{"formula": "hexagonal La₂O₃", "case": "F-on-O substitution neighboring a Zr-on-La substitution (F_O–Zr_La), charge -1, spin 1/2, on the O site with 6 La at a mean 2.73 Å, about C1 symmetry, nucleus: La with 7 O at 2.30 to 2.92 Å, 3.68 Å from the atom with the most spin", "xc": "r²SCAN on HSE06 geometries", "remark": "the cell is far too small for this state; the isotropic part lacks core polarization", "A_iso(¹³⁹La) [MHz]": 8.92, "¹³⁹La dipolar hyperfine term A_dip (A∥ = A_iso + 2A_dip) [MHz]": 6.86}